RPBE at r2SCAN's lattice predicts that the (C(O)–Si(Al)) defect complex in sapphire (Al2O3) (q = 0, point group C1) has a carbon–silicon bond distance in the defect center of 1.790 Å.